Simulation summary

triclinic CaHN2Sr (P-1) / rVV10 (remark: doubtful: it includes the strain energy of another functional's geometry) / mixing energy relative to Sr2N2H and Ca2N2H in the C2/c structure: 10.79 meV/atom